Computed values

* baddeleyite-type HfO2, (V_O–Sr_Hf) defect complex, charge -2, on the O site with 3 Hf at 2.04 to 2.14 Å, atom: Hf with 6 O at 2.07 to 2.38 Å, 2.0 Å from the defect: HSE06 ΔSCF on r²SCAN geometries (remark: such values missed their lab check, which had only other elements; the frozen core may make Hf's shifts 10 to 20% too large) core-level Hf 4f binding-energy shift (relative to the perfect crystal) -1.15 eV